Calculated properties

| crystal | symmetry | system | functional | remark | result |
|---|---|---|---|---|---|
| SbSiV (100) surface | P4/nmm | 5.3 Å thick film | HSE06 | doubtful | work function 4.2 eV |
| Y3N2 | R-3m | - | r²SCAN+SOC | - | density of states within about 0.2 eV of the Fermi level 0.581 states/eV per atom |
| Nb2W4Mo3 | P-3m1 | neutral W-on-Mo antisite (next to 8 W), 36-atom cell, from the pure elements | BLYP | doubtful: it includes the strain energy of another functional's geometry | defect formation energy 0.0 eV |
| Ag7Al2AuSb | Cm | - | SOGGA11 | - | energy of formation -0.1 eV per atom |
| Y2Pd2Cu3 | C2/m | - | r2SCAN | - | density of states within about 0.2 eV of the Fermi level 0.467 states/eV per atom |
| Ir3Ni5Si8 | Cm | - | r2SCAN | - | density of states within about 0.4 eV of the Fermi level 0.214 states/eV per atom |
| MoN4TaW2 | P-6m2 | - | PBEsol | - | lowest optical phonon at the zone centre (negative if imaginary) 93.55 cm⁻¹ |
| PtNi5 | P-3m1 | (10-10) surface, 8.9 Å film | PBEsol | - | surface energy 2.3 J/m² |